Simulation summary

formula  space group  system  method  remark  result
cubic boron arsenide  -  C_As–Hᵢ complex, charge 0, C3v symmetry, local vibrational mode: the 7th highest of 9, in a phonon gap  r²SCAN  -  fractional contribution to the mode kinetic energy from a B neighbour 1.42 Å away from the H of the defect 0.26; squared amplitude of the normalized mass-weighted eigenvector on a B atom 1.70 Å from the defect C, largest of 3 such values 0.16; 2nd highest kinetic energy distribution (KED) fraction among the 3 boron atoms 1.70 Å from the defect's carbon 0.16; 3rd highest kinetic energy distribution (KED) fraction among the 3 boron atoms 1.70 Å from the defect's carbon 0.15; mode kinetic energy fraction on the defect C 0.12
the reaction Ru(C2H5)Cp(CO)2* → Ru(C2H4)Cp(CO)2* + H* on Ru(10-15) precovered with 11.8 H per nm²  -  1.69 nm² cell  optB88-vdW//rev-vdW-DF2  the same calculation in rev-vdW-DF2 missed its lab check on clean surfaces' barriers; the barrier may be too high, as the path starts above the reactants' lowest state; it binds differently on the clean surface  change in apparent activation energy relative to the clean surface, both measured from the gas phase 1.65 eV
hydroxylated monoclinic HfO2(-111), with 2.3 terminal OH and 2.3 bridging OH per nm²  -  surface O atom (bonded to Hf, and to W of the adsorbate; accepting an H bond from O; level with the adsorbate-free surface's top heavy atom) beside the adsorbed product of the step O-H* + W(NtBu)2(NMe2)2 → O-W(NtBu)2(NMe2)* + HNMe2, coverage 0.76 per nm²  PBEsol ΔSCF on r2SCAN+rVV10 geometries  its lab check passed, but had no case like this; the product may have lower forms  O 1s BE (vs. E_vac of the adsorbate-free surface, one-point calibration to experiment) 535.44 eV; O 1s binding energy shift relative to the substrate peak 0.10 eV
diamond cubic Si  Fd-3m  Ge on Si's site next to Te on Si's site, charge +1, spin 1/2, about C3v symmetry  DD-PBE0 on HSE06 geometries  probably depends on the cell's size; sensitive to the k-mesh  summed spin population Σρ(Ge) 0.08 electrons; summed spin population Σρ(Si) 0.90 electrons; summed spin population Σρ(Te) 0.02 electrons